First-principles data

Calculations on Pd on C's site in 3C-SiC [F-43m] (charge +2) with r²SCAN + T-matrix (remark: not checked against measurements; the defect's scattering is probably a little low; a weak resonance can come from the cell's size) yield a resonant frequency of phonon–defect scattering of 2.6 THz.